First-principles data

Task: estimate the HSE06 result for the Ni-Co compound NiCo (No. 221).
Answer: volume 11.5 Å³ per atom

Task: estimate the PBEsol+D3 result for Mg6TeS5 (No. 8).
Answer: volume 23.9 Å³ per atom